DFT results

With DFT-HSE06, we obtain for intermetallic Hf3Zr3FeSn2 [P-62m] a theoretical band-gap energy of 0.00 eV.
Calculations on the (001) surface of PbSnSe2 (lead tin selenide) [P4/nmm] (12.1 Å thick) with DFT-HSE06 yield a theoretical band-gap energy of 0.87 eV.